BaMgOS in #186 was studied in r2SCAN+D3(BJ)-ATM, where its frequency of the lowest Γ-point optical mode (negative values denote imaginary frequencies) equals 53.78 cm^-1, its direction-averaged optical dielectric constant equals 3.788, its long-wavelength index of refraction (isotropic average) equals 1.946 and its Δn (ne − no) equals -0.083.
SrPb4Se5 in #71 was studied in r2SCAN meta-GGA, where its frequency of the lowest Γ-point optical mode (negative values denote imaginary frequencies) equals 35.50 cm^-1.